Within ωB97M-V//ωB97X-D3(BJ), the gas-phase dissociative electron attachment e⁻ + AlH2(SiMe3) → AlH2 + SiMe3⁻ (remark: not checked against measurements) is found to have a thermodynamic threshold energy at 0 K of 2.06 eV.